First-principles data

ωB97M-V//ωB97X-D3(BJ) gives the gas-phase dissociative electron attachment e⁻ + AlCl2(NHMe) → AlCl2 + NHMe⁻ (remark: not checked against measurements) a 0 K thermochemical limit for the reaction of 3.93 eV.

scalar-relativistic MP2 predicts that the F + As system (two neutral atoms in free space) (lowest electronic state found, classical scattering by the repulsive part of the potential, by centre-of-mass energy) (remark: not checked against measurements; less sure, as one determinant describes the pair poorly) has a momentum-transfer cross section at 3000 eV of 0.331 Å².

r²SCAN gives layered hexagonal (held flat) ZnO with Mg on 50% of the cation sites (clamped to the wurtzite phase's (0001) plane at +1% biaxial strain, one quasi-random Zn24Mg24O48 cell) (remark: the same calculation in HSE06 missed its lab check) a calculated band-gap energy (counting any defect levels) of 2.73 eV.

LAK on r2SCAN geometries gives an In atom (bonded to 4 O and 1 H; to 5 O without the defect; 1.80 Å from the defect) at an O vacancy holding two H (charge +2; as one H on metal and a hydroxyl; the missing O was bonded to 1 In, 1 Ga and 2 Zn; nearest metals In at 1.8 Å, Zn at 2.0 Å, Zn at 2.2 Å, Ga at 2.4 Å and Zn at 3.6 Å) in a-InGaZnO (In:Ga:Zn = 2:1:1) (remark: such values missed their lab check, which had only other elements; a learned potential made the glass) an indium-115 quadrupolar coupling C_Q of 103 MHz.

HSE06 predicts that Tc on Si's site in 4H-SiC in P63mc (in its lowest form at each charge) (remark: not checked against measurements) has a relaxation volume in charge state 0 of 6.1 Å3, a slope of the defect formation energy versus biaxial strain in the (001) plane (tensile positive) for charge state 0 of -185 meV/%, a minimum ∂E_form/∂ε over orientations, uniaxial tension along [100] with lateral relaxation, charge state 0 of -80 meV/% and a highest slope of formation energy vs. tensile strain among defect orientations, uniaxial stress along [100], charge 0 of -59 meV/%.

GGA-PBEsol predicts that single-layer SnSe with the SnS-type structure (at +4% strain along the zigzag axis with the other axis held, relaxed from a polar start) (remark: not checked against measurements; the polar form is unstable; another form is lower than the polar one) has a VBM energy with the top-side vacuum level set to zero of -4.323 eV and an E_CBM − E_vac (top side) of -3.777 eV.

HISS predicts that amorphous gallium zinc oxide (Ga:Zn = 5:1 in atomic ratio) with interstitial oxygen (at a site where it rests at charge 0 as a peroxide ion, with O bonded to Ga at 1.89 Å, and O bonded to Ga at 1.93 Å, Ga at 1.96 Å) (remark: a learned potential made the glass; not checked against measurements, and a related check on crystals missed; one site in one model) has an Ec − ε(0/2-) of 1.74 eV and an ε(0/2-) − Ev of 2.64 eV.

optB88-vdW//r2SCAN+rVV10 gives the reaction Ru(EtCp)* + H2 → RuH* + EtCpH on methylated amorphous SiO2 (a model of SiOCH), with 2.8 Si-CH3 and 1.4 OH per nm², carrying the product of O-H* + Ru(EtCp)(dmpd) → O-Ru(EtCp)* + Hdmpd (1.45 nm² cell) (remark: not checked against measurements; a structure isn't fully relaxed; one patch of a glass that a learned potential made; the precursor's own reaction is doubtful; the slab may have a lower form) a reaction energy including product desorption, relative to the separated reactants of 3.94 eV.

harmonic transition-state theory on r2SCAN+rVV10//rev-vdW-DF2 gives the reaction Ir(EtCp)(cod)* + O* → Ir(cyclo[C(CHCH3)CHCHCHCH])(cod)* + OH* on Ir(111) precovered with 5.0 O per nm² (1.61 nm² cell, cod: 1,5-cyclooctadiene) (remark: the same calculation in rev-vdW-DF2 missed its lab check on clean surfaces' barriers; may be too fast, as any rise to the separated fragments isn't counted) a base-10 logarithm of the per-site forward rate constant in s⁻¹ at 200 °C and unit coverages of 2.2, a base-10 logarithm of the per-site forward rate constant in s⁻¹ at 300 °C and unit coverages of 4.2 and a base-10 logarithm of the per-site forward rate constant in s⁻¹ at 400 °C and unit coverages of 5.5.

r2SCAN+rVV10 predicts that the reaction [C6H5N]H* + Mo(NtBu)2(NMe2)2 → [C6H5N]Mo(NtBu)2(NMe2)* + HNMe2 (Mo(NtBu)2(NMe2)2 = bis(tert-butylimido)bis(dimethylamido)molybdenum) at a full inhibitor layer of aniline (bound by aniline → C6H6N* + ½ H2; 4.5 per nm²), less one molecule per cell, on clean TiN(100) surface (1.78 nm² cell) (remark: an unconfirmed saddle) has a net Bader charge of the reacting H atom at the TS of 0.48 e and a net Bader charge of the reacting Mo atom at the TS of 2.23 e.

HSE06 predicts that N on Ga's site in wurtzite GaN in P63mc (charge +1, spin 1/2, about C3v symmetry, nucleus: Ga with 4 N at 1.95 to 1.97 Å, 5.57 Å from the atom with the most spin) (remark: the isotropic part lacks core polarization) has a smallest-magnitude principal value of the ⁶⁹Ga hyperfine tensor of -2.80 MHz, a middle principal value of A(⁶⁹Ga) by magnitude of -3.37 MHz and a principal value of A(⁶⁹Ga) with the greatest magnitude of -3.37 MHz.

PBE0-D3(BJ) predicts that the gas-phase reaction IrCp(CO)2 + NH3 → Ir(NH2)(CO)2 + CpH (remark: not checked against measurements; the saddle lies below the separated products; the barrier from the reactants' complex may be much higher) has a single-step enthalpy barrier at 298 K from separated reactants of 109.7 kJ mol⁻¹ and an activation entropy at 298 K and 1 bar for a single step, relative to separated reactants of -154 J/(mol K).

r2SCAN+rVV10 predicts that Hf adatom on freestanding h-BN monolayer with a one-ring, six-atom pore, 6 rim atoms each bonded to one H (remark: not checked against measurements; a trap on the path costs more to leave; assumes that the spin changes freely) has an out-of-plane migration barrier through the layer from the landing site of 0.32 eV.

LAK on r2SCAN geometries predicts that an O atom (bonded to 3 In and 1 Zn at 2.02 to 2.25 Å) in a-InGaZnO (In:Ga:Zn = 4:1:1) (defect-free, quenched sample 4) (remark: such values missed their lab check; a learned potential made the glass) has a nuclear quadrupole coupling constant C_Q of ¹⁷O of 1.44 MHz.

GGA-PBEsol gives gamma-TiAl in P4/mmm (remark: not checked against measurements) a ballistic conductance per unit area across the (001) plane of 0.739 ×10¹⁵ S/m², a ballistic conductance per unit area across the (100) plane of 0.884 ×10¹⁵ S/m², a ballistic conductance per unit area across the (110) plane of 0.892 ×10¹⁵ S/m², a ballistic conductance per unit area across the (101) plane of 0.884 ×10¹⁵ S/m², a ballistic conductance per unit area across the (111) plane of 0.890 ×10¹⁵ S/m² and a mean ballistic G/A, averaged over all planes of 0.869 ×10¹⁵ S/m².

r²SCAN gives Si on Hf's site in a stack of monoclinic HfO2(010) between W(110) electrodes (2.8 Å from the electrode's outer plane at interface 1, at a site bonded to 5 O, 9.4×10¹³ per cm²) (remark: one site in one model; includes another atom's leaving its site; only its sign was checked against measurements) a shift in electron barrier height (positive if the EWF increases) of -0.03 eV.

r2SCAN on r2SCAN+rVV10 geometries gives one HF molecule in organosilicate glass (SiCOH) with one methyl group to each Si (modelled as Si22C22O33H66) (at one cell's bottleneck, centred 0.51 Å from the nearest atom of the undisturbed glass, closest contact H to O 1.57 Å) (remark: not checked against measurements; the glass is a bond-switching model; a lower path may be missing) an energy barrier for permeation from the gas phase to the highest saddle point on the most favourable path through the glass of -0.05 eV and an energy barrier for diffusion along the easiest path through the glass (highest point minus lowest-energy site) of 0.42 eV.

RPBE on rescaled r2SCAN geometries gives a free-standing 0.72 nm thick (010) film of PtSi in Pnma (4 atomic layers, 300 K, current along [100]) (remark: not checked against measurements) a G_ball/W (ΔEF = -0.2 eV) of 4.52 G₀/nm, a G_ball/W (ΔEF = -0.1 eV) of 4.79 G₀/nm, a G_ball/W (ΔEF = +0.1 eV) of 4.31 G₀/nm and a G_ball/W (ΔEF = +0.2 eV) of 3.94 G₀/nm.

r2SCAN-D4/SMD//B3LYP-D4 predicts that Si-C bond breaking by acid hydrolysis (H3O⁺, aqueous) in the Si(OH)3-CH3 cluster model of a low-dielectric-constant organosilicate (3 further explicit waters, etchant at 1 mol/L, dissociative path) (remark: this method missed its lab check; no saddle was found, so a constrained structure stands in for it; probably too high, as the hydronium must stay beside the bond) has a G(TS2) − ΣG(isolated reactants) for the Si–O bond-forming step at 25 °C of 132.8 kJ mol⁻¹.

rev-vdW-DF2 gives C2H2 adsorbed on the Si-terminated NbSi2(10-12) surface (remark: this method missed its lab check) an energy of adsorption (negative = exothermic) of -2.67 eV and a ΔEf [CH4(g)/H2(g) reference] of 1.83 eV.

LAK on r2SCAN geometries gives a Ga atom (neighbours O at 1.80, 1.81 and 1.85 Å; nearest metal In at 2.99 Å; 2.04 Å from the defect) at an O vacancy (charge +1; the missing O was bonded to 3 In and 1 Ga; nearest metals In at 1.8 Å, Ga at 2.0 Å, In at 2.5 Å, In at 2.6 Å and Zn at 3.2 Å) in a-InGaZnO4 (low density, 5.53 g/cc) (remark: not checked against measurements; a learned potential made the glass; the isotropic part lacks core polarization; this form is never the stable one in HSE06) a Ga-69 isotropic HFCC of 606 MHz, a smallest-magnitude principal value of the ⁶⁹Ga hyperfine tensor of 556 MHz, a ⁶⁹Ga hyperfine coupling Ayy (intermediate-magnitude principal value) of 559 MHz and a ⁶⁹Ga hyperfine coupling Azz (largest-magnitude principal value) of 702 MHz.

rev-vdW-DF2 gives the fragmentation of surface-bound Mo(HCl)(NH2)Cl into surface-bound Mo(NH2)Cl and HCl on the (001) face of beta-Mo2N terminated by molybdenum and nitrogen (remark: this method missed its lab check; only an estimate, as no saddle converged) a barrier height from the adsorbed reactant to the transition state of 0.13 eV.

r²SCAN gives nitrogen on the oxygen site in bixbyite indium oxide (charge -1, C1 symmetry, local vibrational mode: the only one, mainly a stretch of In-N) (remark: its lab check passed, but had no case like this) a harmonic vibrational frequency of 702 cm⁻¹ and a localised-mode wavenumber in the harmonic approximation for ¹⁵N rather than ¹⁴N on the defect's N site of 682 cm⁻¹.

harmonic transition-state theory on RPBE//rev-vdW-DF2 predicts that the surface reaction CH2NH2_ads → CH2_ads + NH2_ads over Co(0001) has a decadic logarithm of the forward rate coefficient in s⁻¹ at 200 °C of 3.4, a decadic logarithm of the forward rate coefficient in s⁻¹ at 300 °C of 5.1, a decadic logarithm of the forward rate coefficient in s⁻¹ at 400 °C of 6.3 and a log10 kb (s⁻¹ per site, unit coverages) at 300 °C of 3.3.

DD-PBE0 on r2SCAN geometries gives copper interstitial in amorphous Al3O3N (charge +1, Fermi level at mid-gap, mean over cells' lowest sites) (remark: not checked against measurements; a learned potential made the glass; the glass settled further in some cells) an E_sol vs. isolated Cu atom of -2.32 eV.

r2SCAN-D4//ωB97X-D3(BJ) gives gaseous C6H5Br (name: bromobenzene) an IP_ad of 8.67 eV.

optB88-vdW//r2SCAN+rVV10 predicts that the reaction [C5HF6O2]* + Mo(CO)6 → [C5HF6O2]Mo(CO)5* + CO at a full inhibitor layer of hexafluoroacetylacetone (enol) (bound by Hhfac + NH2* → C5HO2F6* + NH3; 1.7 per nm²) on amorphous Si3N4 film surface with NH2 and NH site densities of 4.3 and 4.3 nm⁻², respectively (1.16 nm² cell) (remark: not checked against measurements; its edge-sharing tetrahedra may be unusually reactive; one patch of a glass that a learned potential made; the slab has a lower form) has an apparent activation energy relative to the separated reactants of 1.04 eV, a surface reaction barrier starting from the adsorbed state of 1.68 eV, an energy of the adsorbed products relative to the separated reactants of 0.52 eV and a reaction energy including product desorption, relative to the separated reactants of 0.71 eV.

r²SCAN predicts that Mo dopant at the coincident-lattice interphase boundary between Ru(0001) and body-centred cubic Ta(110) (one solute atom per 0.76 nm², matched at 6:5 surface cells, rotated by 19.5°, Ta strained by 0.2% and -1.8%) (remark: not checked against measurements; an idealized interface, with no sites tried inside the Ta; the conductor would break within itself first) has an E_seg,FS (solute, bulk Ru substitutional site to Ru fracture surface, negative if bound) of -0.37 eV.

r2SCAN+rVV10 predicts that a Si atom (bonded to 3 H and Si; one of 4 alike) of gaseous neopentasilane (Si5H12) (isolated molecule) has a length of the Si–H bond of 1.49 angstrom and a bond distance R(Si–Si) of 2.34 angstrom.

transition-state theory on rev-vdW-DF2//r2SCAN+rVV10 gives tricarbonyl(trimethylenemethane)ruthenium adsorbed on a full inhibitor layer of butylphosphonic acid (bound by BuPO3H2 + OH* → PC4H10O3* + H2O; 3.4 per nm²), less one molecule per cell, on amorphous TiO2 with 4.1 OH/nm² (1.46 nm² cell, gas at 10 Pa) (remark: not checked against measurements; a better pose may have been missed; one patch of a glass that a learned potential made; the reference layer relaxed to a lower form; with estimated vibrations) a log10 θ_mol,eq (fractional, non-reactive) at 250 °C of -9.9.

r²SCAN predicts that Cl at the coincidence interface of Ru(0001) with Al-terminated α-Al2O3(0001) (one solute atom per 0.76 nm², matched at 3:1 surface cells, rotated by 30°, Al2O3 strained by -1.6% and -1.6%) (remark: not checked against measurements; an idealized interface, with no sites tried inside the Al2O3; the cell's two interfaces act on each other across the thin layer; a lower structure may exist) has an E_seg,FS (solute, bulk Ru substitutional site to Ru fracture surface, negative if bound) of -6.39 eV.

RPBE ΔSCF on r2SCAN+rVV10 geometries predicts that a Ru atom (in O3Ru; bonded to 3 O, and to 2 Cu of the surface) of the adsorbed product of the step RuO4 → RuO3* + O* on pristine Cu(111) (coverage 1.14 per nm²) (remark: not checked against measurements; the product may have lower forms; less sure for a transition metal in a compound) has a Ru 3d5/2 BE shift from Ru with 4 bonded O neighbors in RuO4 vapor (WF of the adsorbate-free surface added) of -9.17 eV.